Simulation summary

crystal, symmetry, system, theory, remark, result
LuSeO3F, "P2_1/m, no. 11", -, HISS, -, calculated widest gap near the Fermi level 6.284 eV; calculated gap between filled and empty levels 6.284 eV
SrGeF6, Fm-3m, "(110) surface, 11.9 Å film", DFT (PBEsol), -, ionization potential 8.18 eV
Ca2Hf3O8, C2/m, "(110) surface, 10.9 Å film", DFT (LDA), -, electron affinity 2.34 eV
RhPt8Al2(0 0 1) slab, "C2/m, no. 12", 17.7 Å film, hybrid DFT (HSE06), doubtful: it includes the strain energy of another functional's geometry, surface energy 1.90 J/m2